{"compound": "PdNa2Br2Cl2", "space_group": "Cmce", "system": "S incorporated on the Cl sublattice", "method": "r²SCAN+rVV10, against HSE06's band edges", "acceptor transition level of the dopant relative to the valence-band maximum [eV]": 1.18, "depth of the defect's deepest level from the nearer band edge [eV]": 1.12}
{"compound": "CaGe", "space_group": "Cmcm", "system": "(100) surface", "method": "DFT (r2SCAN)", "surface formation energy [J/m^2]": 1.09}